{"compound": "baddeleyite-type hafnia", "system": "Pb substituting for Hf (Pb_Hf), charge +1, spin 1/2, about C1 symmetry, nucleus: Pb with 7 O at 2.10 to 2.35 Å, part of the defect, 2.35 Å from the atom with the most spin", "method": "r2SCAN on HSE06 geometries", "remark": "the isotropic part lacks core polarization", "Fermi-contact hyperfine coupling of ²⁰⁷Pb [MHz]": -123, "anisotropic ²⁰⁷Pb hyperfine constant b (A∥ = a + 2b) [MHz]": -4.90}